First-principles data

ordered RuGe0.25Sn0.75 (space group R3) by PET-MAD-S 1.6 (machine-learned potential) => elastic constant C44 55.30 GPa, Poisson's ratio (Hill average) 0.306, longitudinal speed of sound in a polycrystal 4.625 km/s, transverse speed of sound in a polycrystal 2.446 km/s, elastic Debye temperature 319.2 K
Fe4PbSi3 (space group R3) by MACE-MPA-0 (machine-learned potential) => elastic constant C44 55.31 GPa
MoCo2 (space group Fd-3m), on the lattice of NbCo2 by PBEsol => elastic constant C44 116.2 GPa, largest spin moment on one atom 0.843 μB, Poisson's ratio (Hill average) 0.279, longitudinal speed of sound in a polycrystal 6.162 km/s, transverse speed of sound in a polycrystal 3.410 km/s, elastic Debye temperature 491.0 K
VI2 (space group P-3m1) by PET-OMat-S+D3(BJ) (machine-learned potential) => elastic constant C44 9.63 GPa, Poisson's ratio (Hill average) 0.235
Pt4CoAl3 (space group P3m1) by PET-OMat-S (machine-learned potential) => elastic constant C44 55.87 GPa
B2NP (space group R3m) by PBEsol => elastic constant C44 177.2 GPa, Poisson's ratio (Hill average) 0.175, Vickers hardness (empirical estimate) 27.88 GPa, longitudinal speed of sound in a polycrystal 12.14 km/s, transverse speed of sound in a polycrystal 7.625 km/s, elastic Debye temperature 1215 K
fcc Au by PBEsol => elastic constant C44 36.58 GPa, Poisson's ratio (Hill average) 0.433, longitudinal speed of sound in a polycrystal 3.297 km/s, transverse speed of sound in a polycrystal 1.132 km/s, elastic Debye temperature 149.1 K; vs experimental value: C44 42 GPa (fcc, 298 K), Poisson's ratio 0.42 (fcc), longitudinal speed of sound 3.291 km/s (298 K, quasi-isotropic), transverse speed of sound 1200 m/s (293 K, hard-drawn), Debye temperature 165 K (fcc)
InGaPSb (space group P3m1) by PBE => elastic constant C44 21.37 GPa, Poisson's ratio (Hill average) 0.279, Vickers hardness (empirical estimate) 3.853 GPa, longitudinal speed of sound in a polycrystal 4.096 km/s, transverse speed of sound in a polycrystal 2.267 km/s, elastic Debye temperature 247.0 K
Ti3Ta3Al2C4 (space group P-3m1) by PET-OMat-S (machine-learned potential) => elastic constant C44 134.1 GPa
chalcopyrite CdSnAs2 by PBEsol => elastic constant C44 32.33 GPa, Poisson's ratio (Hill average) 0.311, longitudinal speed of sound in a polycrystal 3.917 km/s, transverse speed of sound in a polycrystal 2.053 km/s, elastic Debye temperature 225.1 K; vs experimental value: transverse speed of sound 2.06 km/s, Debye temperature 234 K (from lattice thermal conductivity and specific heat near 4 K)
In2AlN3 (space group P63mc) by SevenNet-0 (machine-learned potential) => elastic constant C44 49.53 GPa
ordered Mg0.5Zn0.5Se (space group R3m) by MACE-MPA-0+D3(BJ) (machine-learned potential) => elastic constant C44 16.95 GPa, Poisson's ratio (Hill average) 0.339, longitudinal speed of sound in a polycrystal 4.461 km/s, transverse speed of sound in a polycrystal 2.204 km/s, elastic Debye temperature 253.7 K
Ag2TaNbO6 (space group R-3) by MACE-MPA-0+D3(BJ) (machine-learned potential) => elastic constant C44 63.54 GPa, Poisson's ratio (Hill average) 0.330, longitudinal speed of sound in a polycrystal 5.870 km/s, transverse speed of sound in a polycrystal 2.954 km/s, elastic Debye temperature 427.1 K
Cd2SnSiO6 (space group R3) by MACE-MPA-0 (machine-learned potential) => elastic constant C44 21.27 GPa, Poisson's ratio (Hill average) 0.358, longitudinal speed of sound in a polycrystal 5.503 km/s, transverse speed of sound in a polycrystal 2.587 km/s, elastic Debye temperature 377.2 K
rock-salt NbC by PBE => elastic constant C44 166.5 GPa; vs experimental value: C44 150 GPa (rock salt, single crystal)
ω-Ta by PBEsol => elastic constant C44 -4.90 GPa